With HSE06, we obtain for triclinic C15H10Br4N2 in P-1, #2 a theoretical smallest direct gap of 3.42 eV and a theoretical electronic band gap E_g with SOC included of 3.33 eV.
Calculations on Fe5Pt6Ge in Immm with r²SCAN yield a 4p orbital population per Ge atom (occupied states) of 3.0 and a Ge 4p-band center vs. E_F (occupied states) of -5.12 eV.
Calculations on tetragonal SrNi2B2C in I4/mmm, #139 with r²SCAN yield a shortest B–C bond length of 1.47 Å, a shortest Ni–B bond length of 2.12 Å and a shortest Sr–C bond length of 2.64 Å.
Calculations on CaMg6In4 in P-6m2 with r²SCAN yield an enthalpy of formation of -0.19 eV/atom.